First-principles data

| crystal | space group | observed | theory | remark | Debye characteristic temperature from elastic data [K] |
|---|---|---|---|---|---|
| Cd1 Mg1 Te3 Zn1 | R3m, No. 160 | - | DFT (PBEsol) | - | 179.0 |
| Al5 As2 N3 | Cm, No. 8 | - | MACE-MPA-0 (machine-learned potential) | doubtful: it relaxed to a cell whose proportions differ from the given one's by over 8% | 528.0 |
| Bi1 Br1 Sr4 Te2 | I4/mmm, No. 139 | - | DFT (PBEsol) | - | 192.9 |
| Mg2CoCu3 | R-3m | - | DFT (PBEsol) | - | 406.5 |
| Ga1 In3 N7 Sc3 | R3m, No. 160 | - | DFT (PBEsol) | - | 619.5 |
| S1 Sb1 Ti2 | R3m, No. 160 | - | DFT (PBEsol) | - | 440.0 |
| BaPtZn2 | R-3m | - | DFT (PBEsol) | - | 173.8 |
| Cd2 Hg1 Te6 Zn3 | P3m1, No. 156 | - | DFT (PBEsol) | - | 179.6 |
| Hf1 Si1 W1 | Pnma, No. 62 | - | DFT (PBEsol) | - | 385.0 |
| As1 Li2 Nb1 O6 | R-3, No. 148 | - | DFT (PBEsol) | - | 777.7 |
| HfNb5 | C2/m | - | DFT (PBEsol) | - | 228.7 |
| Al1 Hf2 N1 | R-3m, No. 166 | - | DFT (PBEsol) | - | 394.9 |
| Pd1 S2 Ta1 | P-6m2, No. 187 | - | DFT (PBEsol) | - | 318.1 |
| Mo2 Si6 Ta1 | C222, No. 21 | - | DFT (PBEsol) | - | 643.1 |
| S4 Ta1 W2 | C2/m, No. 12 | - | DFT (PBEsol) | - | 384.3 |
| BaPbSe2 | P63/mmc | - | DFT (LDA) | - | 201.8 |
| Cu1 Ga1 La1 Ni1 | R3m, No. 160 | - | DFT (PBEsol) | - | 269.4 |
| Ge3 P1 Ta4 | C2, No. 5 | - | MACE-MPA-0 (machine-learned potential) | - | 333.4 |
| Cd1 Cs1 Na1 Se2 | I-4m2, No. 119 | - | DFT (PBEsol) | - | 169.9 |
| Ag3 K1 Rb2 Sb2 | R-3m, No. 166 | - | PET-MAD-S 1.6 (machine-learned potential) | - | 110.2 |
| Al2 In4 N1 P5 | Pm, No. 6 | - | DFT (PBEsol) | - | 346.5 |
| AlB2-type scandium diboride | - | Debye temperature 550 K (calorimetric, low temperature, acoustic modes only convention, low-temperature heat capacity) | DFT (PBEsol) | - | 1120 |
| V2Mo | P-3m1 | - | DFT (PBEsol) | - | 398.6 |
| Cs2GaF5 | P4/mmm | - | DFT (PBEsol) | - | 215.3 |
| Mg5 S4 Te1 | I-4m2, No. 119 | - | DFT (PBEsol) | - | 286.4 |
| Ag1 Ba2 Li1 P2 | P-6m2, No. 187 | - | DFT (PBEsol) | - | 294.0 |
| Be2 Hg1 Se4 Zn1 | I-4, No. 82 | - | DFT (PBEsol) | - | 284.2 |
| CsRbHgO2 | I4mm | - | DFT (PBEsol) | - | 150.3 |
| Bi2 Cd2 Sr1 | P-3m1, No. 164 | - | BEEF-vdW | - | 133.2 |
| Cu1 Ge2 Sb3 | Imm2, No. 44 | - | DFT (PBEsol) | - | 228.7 |
| Co2 Hf1 Ti1 W2 | Imm2, No. 44 | - | hybrid DFT (HSE06) | - | 350.1 |
| Sc2InN3 | P2/m | - | DFT (PBEsol) | - | 687.8 |